Computed values

PBEsol ΔSCF on r2SCAN+rVV10 geometries run on hydroxylated monoclinic HfO2(-111), with 2.3 terminal OH and 2.3 bridging OH per nm², W atom (in C10H24N3W; bonded to 3 N, and to 2 O of the surface) of the adsorbed product of the step O-H* + W(NtBu)2(NMe2)2 → O-W(NtBu)2(NMe2)* + HNMe2, coverage 0.76 per nm² (remark: not checked against measurements; the product may have lower forms; less sure for a transition metal in a compound) finished: core-level W 4f7/2 binding-energy shift (relative to W bonded to 4 N in gaseous W(NtBu)2(NMe2)2) = 0.53 eV
r2SCAN+rVV10 run on Cl adsorbed on clean Ru(10-10), coverage 4.4 nm⁻², 0.92 nm² slab cell (remark: its electronic state is in doubt; r2SCAN+rVV10's magnetism here may be an artefact) finished: number of broken back bonds in the cell = 0
PBEsol ΔSCF on r2SCAN+rVV10 geometries run on α-cristobalite SiO2(101) with 4.9 single silanols per nm², N atom (in C10H26HfN3; bonded to H, C and Hf; accepting an H bond from O) of the adsorbed product of the step O-Hf(NEt2)3* → O-Hf(NHEt)(NEt2)2* + CH2=CH2 (earlier: Hf(NEt2)4 binds at O-H and loses NEt2 as HNEt2), coverage 0.61 per nm² (remark: not checked against measurements; the product may have lower forms) finished: core-level N 1s binding-energy shift (relative to N bonded to 2 C and Hf in gaseous Hf(NEt2)4) = 0.46 eV
ωB97M-V//ωB97X-D3(BJ) run on gas-phase abstraction MoH2(EtCp)2 + H → MoH2(cyclo[C(CHCH3)CHCHCHCH])(EtCp) + H2 finished: Eckart tunneling factor at the highest transition state (100 °C) = 3.7, Eckart tunneling factor at the highest transition state (200 °C) = 2.2, Eckart tunneling factor at the highest transition state (300 °C) = 1.7, Eckart tunneling factor at the highest transition state (400 °C) = 1.5
HSE06 on r2SCAN geometries run on amorphous phase of In-Ga-Zn-O with 4:1:1 cation stoichiometry, In atom (bonded to 4 O; to 6 O without the defect; 2.56 Å from the defect) at an O vacancy (charge +2; the missing O was bonded to 3 In and 1 Ga; nearest metals Ga at 2.3 Å, In at 2.6 Å, In at 2.6 Å, In at 2.6 Å and Zn at 2.7 Å) (remark: such values missed their lab check, which had only other elements; a learned potential made the glass) finished: quadrupole coupling C_Q of ¹¹⁵In = 225 MHz
ωB97M-V/SMD//B3LYP-D4 run on Sn–O bond-breaking reaction of H3PO4 with the Sn(OH)3-OSn(OH)2CH3 cluster (Sn-oxo photoresist model) in water, 3 extra explicit H2O, [etchant] = 1 M, incoming ligand coordinates to the metal first (remark: this method missed its lab check; the change with temperature is unreliable; rough, as its top isn't a saddle; the metal has fewer neighbors than in many solids, so may react far more easily than its film; the metal may hold too few waters; ωB97M-V's barriers on metals are below measured ones; forms with a further bridge, which can be much lower, were left out) finished: Gibbs energy barrier at 80 °C (largest rise from the reactants or any minimum reached first) = 44.9 kJ/mol, log10 of the Eyring rate per bond in s⁻¹ (80 °C, 1 mol/L of etchant) = 6.2, Gibbs energy barrier at 160 °C (largest rise from the reactants or any minimum reached first) = 46.1 kJ/mol, log10 of the Eyring rate per bond in s⁻¹ (160 °C, 1 mol/L of etchant) = 7.4
LAK on r2SCAN geometries run on amorphous In-Ga oxide (In:Ga = 2:1), In atom (bonded to 6 O at 2.12 to 2.36 Å) (the lower in coupling of 2 such), defect-free, quenched sample 3 (remark: such values missed their lab check, which had only other elements; a learned potential made the glass; the sign means little, as η is near 1) finished: quadrupole coupling C_Q of ¹¹⁵In = -178 MHz
HSE06 ΔSCF on r2SCAN+rVV10 geometries run on hydroxylated hexagonal La2O3(0001), with 10.0 OH per nm², surface O atom (bonded to 2 La, and to Ta of the adsorbate; level with the adsorbate-free surface's top heavy atom) beside the adsorbed product of the step O-Ta(NMe2)4* + H2O → O-Ta(NMe2)3(OH)* + HNMe2 (earlier: Ta(NMe2)5 binds at O-H and loses NMe2 as HNMe2), coverage 0.83 per nm² (remark: its lab check passed, but had no case like this; one of several forms of this termination; the surface is metastable, as it has a lower form; the substrate's O line converged slowly; the product may have lower forms; a little less sure, as it converged slowly) finished: core-level O 1s binding-energy shift (relative to the substrate's own line) = 0.74 eV